| formula | case | theory | remark | result |
|---|---|---|---|---|
| (0001) face of ruthenium with 25% of its hcp hollows filled by oxygen in a 2×2 superstructure | surface Ru atom (bonded to H, O and 9 Ru, and to B of the adsorbate; 1.0 Å below the adsorbate-free surface's top heavy atom) beside intact adsorbed BH3, at a coverage of 0.99/nm² | r2SCAN+rVV10 | at best metastable, as a reacted form is lower | length of the Ru–H bond 1.71 Å; length of the Ru–O bond 2.06 Å; shortest Ru–Ru bond length 2.59 Å; length of the longest ruthenium–ruthenium bond 2.87 Å; Ru(surface)-B(adsorbate) bond distance 2.22 Å |
| bare RuAl (110) substrate | surface Ru atom (bonded to H, 6 Al and 4 Ru, and to C of the adsorbate; 0.1 Å above the adsorbate-free surface's top heavy atom) beside reacted AlMe2(OiPr) (split into C4H10AlO (on Al and Ru) and CH3 (on Ru)), at a coverage of 1.00/nm² | r2SCAN+rVV10 | other products may be lower | length of the Ru–H bond 1.87 Å; minimum Ru–Al bond length 2.56 Å; largest bond length d(Ru–Al) 2.66 Å; shortest Ru–Ru bond length 2.81 Å; length of the longest ruthenium–ruthenium bond 3.08 Å; Ru(surface)-C(adsorbate) bond distance 2.40 Å |